| Crystal | System | Method | Remark | Result |
|---|---|---|---|---|
| Al(CH3CH(CH2)CH3)Cp adsorbed on Al-terminated θ-CuAl2(001) | - | rev-vdW-DF2 | a bond is so stretched that an adsorbate may be little more than its pieces | shortest Al_ads–Al_surf distance 2.59 Å; d(C_ads–Al_surf), shortest 2.02 Å; length of the Al–C bond in the adsorbed state 2.00 Å; longest carbon-carbon bond length in the adsorbate 1.56 Å |
| Al(Me-amd)(C2H5)2 adsorption on the Al/Sc-terminated (111) surface of Al3Sc | Me-amd: N,N'-dimethylacetamidinate | rev-vdW-DF2 | - | shortest Al_ads–Al_surf distance 2.77 Å; d(Al_ads–Sc_surf), shortest 3.10 Å; d(N_ads–Al_surf), shortest 2.00 Å; d(N_ads–Sc_surf), shortest 2.40 Å; length of the Al–C bond in the adsorbed state 2.02 Å; longest carbon-carbon bond length in the adsorbate 1.53 Å |
| AlI2 adsorbed on O-precovered (20.5 nm⁻²) Al-terminated RuAl(100) | in-plane cell area 1.07 nm² | rev-vdW-DF2 | the surface itself rearranges; the layer rearranges into a lower form than its reference; may include a further rebuilding of the surface | shortest Al_ads–Al_surf distance 2.64 Å; d(I_ads–Al_surf), shortest 2.57 Å; maximum Al–I bond distance in the adsorbate 2.85 Å |
| Al(CH3CH(CH2)CH3)2(CH3CH(CH3)O) adsorbed on Al-terminated Al3Ti(110) | - | rev-vdW-DF2 | some starts fell apart, so it may be short-lived | shortest Al_ads–Al_surf distance 2.99 Å; d(Al_ads–Ti_surf), shortest 3.19 Å; d(O_ads–Al_surf), shortest 1.86 Å; length of the Al–C bond in the adsorbed state 2.02 Å; longest carbon-carbon bond length in the adsorbate 1.54 Å; length of the Al–O bond in the adsorbed state 1.90 Å |
| AlH(CH3)2 adsorbed on Al-terminated Al3Ta(110) | - | rev-vdW-DF2 | - | shortest Al_ads–Al_surf distance 2.62 Å; d(Al_ads–Ta_surf), shortest 2.82 Å; d(C_ads–Al_surf), shortest 2.19 Å; d(H_ads–Al_surf), shortest 1.73 Å; maximum Al–C bond distance in the adsorbate 2.21 Å; length of the Al–H bond in the adsorbed state 1.80 Å |
| Al(CH3CH(CH2)CH3)2Cp adsorbed on Al-terminated γ-TiAl(110) | - | rev-vdW-DF2 | some starts fell apart, so it may be short-lived | shortest Al_ads–Al_surf distance 2.69 Å; d(Al_ads–Ti_surf), shortest 3.19 Å; d(C_ads–Al_surf), shortest 2.51 Å; maximum Al–C bond distance in the adsorbate 2.12 Å; longest carbon-carbon bond length in the adsorbate 1.55 Å |